DFT results

Calculations on a neutral Pt-on-S antisite (site 5 of 8) in PtTiNb2S8 (P3m1) (36-atom cell) with rVV10 yield a density of states within about 0.4 eV of the Fermi energy of 0.430 states/eV per atom.

Calculations on W2IrPt (P4/mmm) with PET-OMat-S (machine-learned potential) (remark: without LO-TO splitting) yield a top zone-centre optical mode of 188 cm^-1.

Calculations on Au replacing Zn in Ti2CoZn (P4/mmm) (1 in 8) with DFT-PBEsol yield a density of states within about 0.4 eV of the Fermi energy of 1.093 states/eV per atom, a spin polarization P close to the Fermi level of 0.96 %, a M_tot per cell of 0.594 μB and a largest local spin magnetic moment μ_spin of 0.465 μB.

With HSE06+D3(BJ), we obtain for neutral interstitial Se in In7GaSe4S4 (P1) (32-atom cell, from the pure elements) (remark: doubtful: it includes the strain energy of another functional's geometry) a defect formation enthalpy ΔHf of 0.74 eV.